Within r2SCAN+rVV10, the (11-20) surface of YAuGe (P63mc) (6.6 Å film) (remark: doubtful) is found to have a density of electronic states g(E) within roughly 0.2 eV on either side of the Fermi level of 0.602 states/eV per atom.

Within DFT-PBEsol, a (11-20)-oriented HfZrC2 surface (P-6m2) (10.0-Å-thick slab) is found to have a density of electronic states g(E) within roughly 0.2 eV on either side of the Fermi level of 0.393 states/eV per atom.

Within DFT-r2SCAN, SnGe (F-43m) (remark: doubtful) is found to have a density of electronic states g(E) within roughly 0.2 eV on either side of the Fermi level of 0.013 states/eV per atom.

Within DFT-r2SCAN, a (110)-oriented RuCoPtNi surface (P4mm) (3.7-Å-thick slab) is found to have a density of electronic states g(E) within roughly 0.2 eV on either side of the Fermi level of 1.238 states/eV per atom, a spin polarization around the Fermi energy of -13.31 % and a highest spin moment of any atom of 2.101 μB.

Within DFT-PBEsol, FeNbO4 (Cmmm) (remark: not the ground state; doubtful) is found to have a density of electronic states g(E) within roughly 0.2 eV on either side of the Fermi level of 0.283 states/eV per atom and a spin polarization around the Fermi energy of -27.43 %.

a (11-20)-oriented BaSi2 surface (P6/mmm) (6.1-Å-thick slab) was studied in DFT (LDA), where its density of electronic states g(E) within roughly 0.2 eV on either side of the Fermi level equals 0.479 states/eV per atom.

Within r2SCAN+rVV10, a (001)-oriented β-Sn surface (I41/amd) (4.0-Å-thick slab) (remark: doubtful) is found to have a density of electronic states g(E) within roughly 0.2 eV on either side of the Fermi level of 0.592 states/eV per atom.

Within DFT-PBEsol, a (10-11)-oriented Fe3Ni2 surface (R-3m) (9.9-Å-thick slab) is found to have a density of electronic states g(E) within roughly 0.2 eV on either side of the Fermi level of 1.206 states/eV per atom, a spin polarization around the Fermi energy of -73.28 % and a highest spin moment of any atom of 2.822 μB.

Within revPBE, a (11-20)-oriented CoRhAl surface (P3m1) (6.7-Å-thick slab) is found to have a density of electronic states g(E) within roughly 0.2 eV on either side of the Fermi level of 1.046 states/eV per atom, a spin polarization around the Fermi energy of -46.00 % and a highest spin moment of any atom of 1.559 μB.

rock-salt HfN (Fm-3m) was studied in WC, where its density of electronic states g(E) within roughly 0.2 eV on either side of the Fermi level equals 0.311 states/eV per atom and its average Fermi velocity equals 10.76 10⁵ m/s.

A (001)-oriented film of Pt2GeSi (≈7-Å-thick layer with the outermost Ge substituted by V, indices in the ordered crystal's lattice basis) was studied in AM05, where its density of electronic states g(E) within roughly 0.2 eV on either side of the Fermi level equals 0.647 states/eV per atom, its spin polarization around the Fermi energy equals 35.31 % and its highest spin moment of any atom equals 2.285 μB.

Within DFT (LDA), ZrSnS2Se2 (P2/m) (remark: doubtful) is found to have a density of electronic states g(E) within roughly 0.2 eV on either side of the Fermi level of 0.193 states/eV per atom.

a (100)-oriented HgTe surface (I-4m2) (14.7-Å-thick slab) was studied in DFT (LDA), where its density of electronic states g(E) within roughly 0.2 eV on either side of the Fermi level equals 0.365 states/eV per atom.

a (010)-oriented beta-ZrSi surface (14.9-Å-thick slab) was studied in DFT-PBEsol, where its density of electronic states g(E) within roughly 0.2 eV on either side of the Fermi level equals 0.683 states/eV per atom.

6R-CaSi2 (R-3m) was studied in DFT-r2SCAN, where its density of electronic states g(E) within roughly 0.2 eV on either side of the Fermi level equals 0.146 states/eV per atom.

A (111)-oriented film of Zr3Al (thickness ≈ 8 Å, Mg substituted for the outermost Al) was studied in DFT-PBEsol, where its density of electronic states g(E) within roughly 0.2 eV on either side of the Fermi level equals 1.567 states/eV per atom.

a (100)-oriented MnP-type NiSi surface (Pnma) (10.2-Å-thick slab) was studied in DFT-PBEsol, where its density of electronic states g(E) within roughly 0.2 eV on either side of the Fermi level equals 0.431 states/eV per atom.

The (10-11) surface of rhombohedral Sb (R-3m) (7.2 Å film) was studied in DFT-PBE, where its density of electronic states g(E) within roughly 0.2 eV on either side of the Fermi level equals 0.157 states/eV per atom.

Within DFT-PBEsol, the (11-20) surface of WMoC (P3m1) (7.6 Å film) is found to have a density of electronic states g(E) within roughly 0.2 eV on either side of the Fermi level of 0.724 states/eV per atom.

Within DFT (LDA), NbWS2Se2 (Cm) is found to have a density of electronic states g(E) within roughly 0.2 eV on either side of the Fermi level of 0.516 states/eV per atom.

The (10-10) surface of ReFe3 (P63/mmc) (8.7 Å film) was studied in DFT-r2SCAN (remark: doubtful), where its density of electronic states g(E) within roughly 0.2 eV on either side of the Fermi level equals 1.299 states/eV per atom.

a (11-20)-oriented Zr2InC MAX phase surface (6.7-Å-thick slab) was studied in r2SCAN+rVV10, where its density of electronic states g(E) within roughly 0.2 eV on either side of the Fermi level equals 0.706 states/eV per atom.

Within revPBE, rock-salt LaAs (remark: doubtful) is found to have a density of electronic states g(E) within roughly 0.2 eV on either side of the Fermi level of 0.114 states/eV per atom.

The (110) surface of TiSiGe (F222) (4.3 Å film) was studied in DFT-PBE, where its density of electronic states g(E) within roughly 0.2 eV on either side of the Fermi level equals 0.532 states/eV per atom.

Within DFT-r2SCAN, FeCo3 (Pm-3m) is found to have a density of electronic states g(E) within roughly 0.2 eV on either side of the Fermi level of 0.588 states/eV per atom, an average Fermi velocity of 4.747 10⁵ m/s, a spin polarization around the Fermi energy of -57.93 % and a highest spin moment of any atom of 2.869 μB.

a (11-20)-oriented FeCo2Ni4 surface (R-3m) (6.1-Å-thick slab) was studied in DFT-PBEsol, where its density of electronic states g(E) within roughly 0.2 eV on either side of the Fermi level equals 1.197 states/eV per atom, its spin polarization around the Fermi energy equals -71.18 % and its highest spin moment of any atom equals 2.913 μB.

A (100)-oriented film of VO2 (thickness ≈ 11 Å) was studied in DFT-r2SCAN, where its density of electronic states g(E) within roughly 0.2 eV on either side of the Fermi level equals 0.333 states/eV per atom, its spin polarization around the Fermi energy equals 100 % and its highest spin moment of any atom equals 1.347 μB.

Ti2ZnSn (Pmmm) was studied in DFT-r2SCAN, where its density of electronic states g(E) within roughly 0.2 eV on either side of the Fermi level equals 0.676 states/eV per atom.

The (11-20) surface of AlB2-type VB2 (P6/mmm) (4.5 Å film) was studied in DFT-PBE, where its density of electronic states g(E) within roughly 0.2 eV on either side of the Fermi level equals 0.504 states/eV per atom.

Within DFT-PBE, a (001)-oriented Tc surface (Fm-3m) (15.5-Å-thick slab) is found to have a density of electronic states g(E) within roughly 0.2 eV on either side of the Fermi level of 1.161 states/eV per atom.

a (0001)-oriented BaPb3 surface (R-3m) (22.9-Å-thick slab) was studied in DFT-PBEsol, where its density of electronic states g(E) within roughly 0.2 eV on either side of the Fermi level equals 0.508 states/eV per atom.

Within DFT-r2SCAN, the (10-11) surface of GeBi2S2Te2 (R-3m) (3.5 Å film) is found to have a density of electronic states g(E) within roughly 0.2 eV on either side of the Fermi level of 0.277 states/eV per atom.